Sr2RhZn (R3m), (11-20) surface, 8.6 Å film | HSE12s | work function φ 2.6 eV
rhombohedral CaGeTe2 (R-3m) | TASK | computed maximum bandgap in the neighbourhood of the Fermi energy 2.010 eV | computed electronic gap between occupied and empty levels 2.010 eV
tetragonal BaIrPtGa2 (P4/nmm), neutral gallium vacancy (VGa) (5-fold site), 30-atom cell | MVS | electronic density of states near the Fermi level (within about 0.4 eV) 0.466 states/eV per atom
monoclinic Sb2CrS6 (C2/m), freestanding sheet, 1 layer | rVV10 | cleaving energy 0.4 J m⁻²
rhombohedral Ti3Ru4Zn (R-3m), (11-20) slab, 8.6 Å film | r²SCAN | computed energy gap 0.0 eV
La8PdSn2, (001) surface slab, about 13 Å thick (on the ordered crystal's own axes) | HSE | work function φ 3.0 eV
tetragonal Y5Bi4Te (I4/m) | DFT-LDA (remark: doubtful) | electronic density of states near the Fermi level (within about 0.4 eV) 0.306 states/eV per atom
hexagonal Sc4InN3 (P6_3/mmc), tantalum-for-scandium substitution (TaSc) (3-fold site), 1 in 24 | vdW-DF2 (remark: doubtful: it includes the strain energy of another functional's geometry) | substitution energy 1.7 eV
tetragonal Ti3Cu2 (I4/mmm), (101) slab, 12.0 Å film | r²SCAN | average nearest-neighbor distance 2.588 angstrom | slab thickness d between the centres of the outermost atoms 11.11 angstrom | shortest nearest-neighbor distance 2.497 angstrom
tetragonal CoPt2Ni (I4/mmm) | r²SCAN | unit-cell parameter a 3.828 angstrom | c-axis lattice parameter 7.245 angstrom | volumetric mass density 15.88 g/cm3 | average nearest-neighbor distance 2.635 angstrom | shortest nearest-neighbor distance 2.635 angstrom
triclinic Hg7Se2Te5 (P1), antimony-for-tellurium substitution (SbTe) (site 2 of 5), 1 in 10 | HSE | computed electronic gap between occupied and empty levels 0.000 eV
rhombohedral AuCu2Sn4 (R-3m), (10-11) slab, 11.2 Å film | HSE | work function φ 4.2 eV
tetragonal PrCu2Si2 (I4/mmm), (100) slab, 4.0 Å film | MACE-MPA-0 (machine-learned potential) | E_surf 1.3 J m⁻²
tetragonal LaScGa6 (P4/mmm), aluminum-for-gallium substitution (AlGa) (next to 8 Ga, 2 La and 2 Sc), 1 in 24 | r2SCAN+rVV10 (remark: doubtful: the cells may differ in a second way, such as a distortion that only some of them made, so their differences needn't come from the stated change) | substitution energy 0.1 eV
Pt2NiCuAl6 (Cm) | GGA-PBEsol | incompressibility 146 GPa
trigonal Rb3NaW2O8 (P-3m1), sulfur-for-oxygen substitution (SO) (2-fold site), 1 in 24 | r2SCAN+rVV10 | computed maximum bandgap in the neighbourhood of the Fermi energy 4.488 eV | computed electronic gap between occupied and empty levels 4.488 eV
hexagonal Mn3Sn (P6_3/mmc), lithium-for-tin substitution (LiSn), 1 in 6 | r²SCAN (remark: doubtful: the cell may not be fully relaxed) | electronic density of states near the Fermi level (within about 0.4 eV) 0.759 states/eV per atom | spin polarization near the Fermi level -48.09 % | total magnetic moment per cell 65.92 Bohr magnetons | largest single-site spin moment (m_max) 3.806 Bohr magnetons
rhombohedral CsClF6 (R-3), (11-20) slab, 3.9 Å film | DFT-LDA | E_surf 0.2 J m⁻²
triclinic InGa6P3As4 (P1) | HISS | computed maximum bandgap in the neighbourhood of the Fermi energy 1.963 eV | computed electronic gap between occupied and empty levels 1.963 eV
hexagonal Ti2Sn (P6_3/mmc), copper-for-tin substitution (CuSn), 1 in 12 | r2SCAN+rVV10 | electronic density of states near the Fermi level (within about 0.4 eV) 0.866 states/eV per atom
In3GaAl2N6 (R3), neutral In vacancy, 24-atom cell, from the pure elements | HSE | energy of formation 6.3 eV
tetragonal NiTe (I4/m) | r²SCAN | unit-cell parameter a 9.196 angstrom | c-axis lattice parameter 3.783 angstrom | volumetric mass density 7.735 g/cm3 | average nearest-neighbor distance 2.546 angstrom | shortest nearest-neighbor distance 2.546 angstrom [measured: NiTe (NiAs type, P63/mmc): density 8.37 g/cm³ (powder, X-ray density)]
tetragonal Ti4NiCu (P4/mmm), zinc-for-nickel substitution (ZnNi), 1 in 4 | r²SCAN | substitution energy 0.5 eV
tetragonal AgZn2Ga (P4/mmm), (110) slab, 7.2 Å film | GGA-PBEsol | work function φ 4.4 eV